First-principles data

- (110)-oriented rutile TiO2 with a bare surface, etch step CF4(g) → CF3 (on 1 O and 1 Ti) + F (on 1 Ti) (CF4 breaking its C-F bond), cell area 1.15 nm²: HSE06-D3(BJ)//r2SCAN+rVV10 (remark: not checked against measurements; sensitive to the slab's thickness) intrinsic activation energy (relative to the adsorbed reactant) 2.64 eV, relative energy of the transition state, with the separated reactants as zero 2.34 eV, transition-state energy relative to the final state, ETS − EFS 3.95 eV, largest cumulative energy rise between any state and a later one on the reaction pathway 2.64 eV
- gas-phase reaction Rh(iPr-amd)(CO)2 + NH3 → Rh(NH2)(CO)2 + HiPr-amd, iPr-amd: N,N'-diisopropylacetamidinato: transition-state theory on ωB97M-V//PBE0-D3(BJ) (remark: not checked against measurements; the saddle lies below the separated products; the barrier from the reactants' complex may be much higher) log10(k′/s⁻¹), with k′ the pseudo-first-order rate constant at 100 Pa co-reactant and 200 °C -6.4, log10(k′/s⁻¹), with k′ the pseudo-first-order rate constant at 100 Pa co-reactant and 300 °C -3.6, log10(k′/s⁻¹), with k′ the pseudo-first-order rate constant at 100 Pa co-reactant and 400 °C -1.6
- gas-phase ligand-exchange TS for AlH(CH3)2 + SiH2Cl2 → Al(CH3)2Cl + SiH3Cl, on the singlet surface: ωB97X-D3(BJ) length of the Al-H bond being cleaved 1.72 Å, order of the breaking aluminum-hydrogen bond from Mayer analysis 0.37, length of the Si-Cl bond being cleaved 2.38 Å, order of the breaking silicon-chlorine bond from Mayer analysis 0.59, forming Al–Cl bond length 2.25 Å, Mayer bond order of the developing aluminum–chlorine bond 0.68
- MgO (space group Fm-3m), F on O's site next to a vacancy of Mg, in its lowest form at each charge: HSEsol (remark: not checked against measurements) trap level Et − Ev (+1/0) 0.25 eV, pressure coefficient of the energy separation from the VBM up to the (+1/0) level -3 meV/GPa, pressure coefficient of the (+1/0) transition level relative to the conduction band, as depth below the CBM 66 meV/GPa